DFT results

Formula & Space group & Theory & Result \\
\hline
O4 Pt1 S1 & No. 15 & r²SCAN & electron effective mass along [010] 2.3 m₀; electron effective mass m$_{e}$* at 19° from a 3.2 m₀; effective electron mass at 19° to the ab-plane normal 7.0 m₀ \\
ZnNiScO4 & C2/c & r2SCAN+U & electron effective mass m$_{e}$* at 3° from a 1.3 m₀; electron effective mass along [010] 1.8 m₀; effective electron mass at 3° to the ab-plane normal 1.9 m₀ \\
Cs2RbBr3 & Immm & r2SCAN+rVV10 & conduction-band effective mass along a 0.38 m₀; electron effective mass along [010] 0.39 m₀; electron effective mass m$_{e}$* along the c direction 0.39 m₀ \\
Cl7 Hg2 Rb3 & No. 139 & r2SCAN+rVV10 & effective mass of electrons in the (001) plane 0.33 m₀; electron effective mass m$_{e}$* along the c direction 1.5 m₀ \\
Ac2(CN2)NI & Cmmm & r²SCAN & electron effective mass m$_{e}$* along the c direction 0.59 m₀; conduction-band effective mass along a 1.3 m₀; electron effective mass along [010] 1.4 m₀ \\
Tl2PbBr4 & Pbam & r2SCAN+rVV10 & electron effective mass m$_{e}$* along the c direction 0.33 m₀; conduction-band effective mass along a 0.69 m₀; electron effective mass along [010] 2.1 m₀ \\
C11H18Cl3N3O3 & Pc & r2SCAN+rVV10 & conduction-band effective mass along a 5.3 m₀; electron effective mass along [010] 36 m₀ \\
Cs2 O12 W3 Zr1 & No. 5 & r²SCAN & electron effective mass along [010] 2.2 m₀; conduction-band effective mass along a 2.7 m₀; conduction-band effective mass normal to the (001) plane 48 m₀ \\
SnSb2O6 & P-31m & r²SCAN & effective mass of electrons in the (001) plane 0.40 m₀; electron effective mass m$_{e}$* along the c direction 0.38 m₀ \\
C30H30ClNO6S & P1 & r2SCAN+rVV10 & m$_{e}$* (5° from [001]) 5.6 m₀ \\
Al1 La2 Na1 S5 & No. 36 & r²SCAN & conduction-band effective mass along a 0.46 m₀; electron effective mass m$_{e}$* along the c direction 0.71 m₀; electron effective mass along [010] 4.7 m₀ \\
ordered MnI$_{1.5}$Cl$_{0.5}$ & No. 12 & r2SCAN+U+rVV10 & electron effective mass along [010] 0.53 m₀; conduction-band effective mass normal to the (001) plane 30 m₀ \\
BaBAsS4 & Pnma & r2SCAN+rVV10 & electron effective mass along [010] 0.38 m₀; electron effective mass m$_{e}$* along the c direction 2.1 m₀; conduction-band effective mass along a 3.1 m₀ \\
RbKNa2S2 & P4mm & r2SCAN+rVV10 & effective mass of electrons in the (001) plane 0.32 m₀; electron effective mass m$_{e}$* along the c direction 0.31 m₀ \\
Li2 Pu1 S4 Tl2 & No. 12 & r²SCAN & electron effective mass along [010] 4.0 m₀; effective electron mass at 8° to the ab-plane normal 8.3 m₀; electron effective mass m$_{e}$* at 8° from a 20 m₀ \\
Cu4 Li2 S3 & No. 12 & r²SCAN & m$_{e}$* (2° from [001]) 0.56 m₀; electron effective mass along [010] 2.7 m₀; electron effective mass at 2° from the normal to the bc plane 3.3 m₀ \\
Cr2 Mo1 Si6 & No. 21 & r²SCAN & conduction-band effective mass along a 0.64 m₀; electron effective mass along [010] 0.73 m₀; electron effective mass m$_{e}$* along the c direction 1.4 m₀ \\
Ag1 Cs2 Nb1 Se4 & No. 70 & r2SCAN+rVV10 & conduction-band effective mass along a 1.9 m₀; electron effective mass along [010] 4.2 m₀; electron effective mass m$_{e}$* along the c direction 6.3 m₀ \\
AgMnScCl6 & P-31c & r2SCAN+U & effective mass of electrons in the (001) plane 3.1 m₀; electron effective mass m$_{e}$* along the c direction 2.3 m₀ \\
Sr3YbIrO6 & R-3c & r²SCAN & electron effective mass m$_{e}$* along the c direction 3.8 m₀ \\
Ra3Fe2CmO9 & P-3m1 & r2SCAN+U & effective mass of electrons in the (001) plane 0.51 m₀ \\
Er2O2(CN2) & P-3m1 & r²SCAN & effective mass of electrons in the (001) plane 0.58 m₀; electron effective mass m$_{e}$* along the c direction 1.2 m₀ \\
Ca5VO6 & C2/m & r2SCAN+U & electron effective mass m$_{e}$* at 20° from a 0.73 m₀; effective electron mass at 20° to the ab-plane normal 0.89 m₀; electron effective mass along [010] 0.94 m₀ \\
Ba2 Cu2 F2 Se1 Te1 & No. 99 & r²SCAN & effective mass of electrons in the (001) plane 0.29 m₀; electron effective mass m$_{e}$* along the c direction 1.4 m₀ \\
Mn1 O8 P2 Sr1 Zn1 & No. 2 & r2SCAN+U & electron effective mass m$_{e}$* at 4° from a 0.46 m₀; effective mass of electrons (6° from the normal to the a–c plane) 0.51 m₀; m$_{e}$* (14° from [001]) 0.60 m₀ \\
Na3Ce2AcS6 & C2/m & r2SCAN+rVV10 & effective electron mass at 13° to the ab-plane normal 2.8 m₀; electron effective mass m$_{e}$* at 13° from a 3.7 m₀; electron effective mass along [010] 4.1 m₀ \\
Ba2 Br1 F1 O1 & No. 156 & r2SCAN+rVV10 & effective mass of electrons in the (001) plane 0.45 m₀; electron effective mass m$_{e}$* along the c direction 0.49 m₀ \\
Hf1 O8 Si2 Zr1 & No. 119 & r²SCAN & effective mass of electrons in the (001) plane 1.7 m₀ \\
BaFe2Se4 & I4/m & r²SCAN & effective mass of electrons in the (001) plane 2.1 m₀; electron effective mass m$_{e}$* along the c direction 3.0 m₀ \\
F7 Rb3 Se1 & No. 127 & r²SCAN & effective mass of electrons in the (001) plane 12 m₀; electron effective mass m$_{e}$* along the c direction 1.6 m₀ \\
Rb6Au2BrCl3 & C2/m & r2SCAN+rVV10 & electron effective mass along [010] 0.62 m₀; effective electron mass at 4° to the ab-plane normal 0.67 m₀; electron effective mass m$_{e}$* at 4° from a 0.99 m₀ \\
Br4 Fr5 H1 & No. 139 & r2SCAN+rVV10 & effective mass of electrons in the (001) plane 0.36 m₀; electron effective mass m$_{e}$* along the c direction 6.5 m₀ \\